{"compound": "Na3MnTi2Se6", "space_group": "P-1", "method": "r2SCAN", "field gradient Vzz (Mn) [×10²¹ V/m²]": 2.36, "field gradient's asymmetry (Mn)": 0.18, "quadrupole coupling size (Mn) [MHz]": 18.9, "highest NQR line (Mn) [MHz]": 5.62, "field gradient Vzz (Ti) [×10²¹ V/m²]": 2.43, "field gradient's asymmetry (Ti)": 0.84}
{"compound": "HfPdCu", "space_group": "P4/nmm", "method": "r2SCAN", "nearest neighbours (Hf–Cu) [Å]": 2.68, "nearest neighbours (Hf–Pd) [Å]": 2.72}